* Nb3Se2 in I4/mmm, sheet, 1 layer: TM vacuum work function 3.95 eV
* NbNi2Sn, (110) film, about 11 Å thick, with Ge for the outermost Sn: GGA-PBEsol vacuum work function 4.65 eV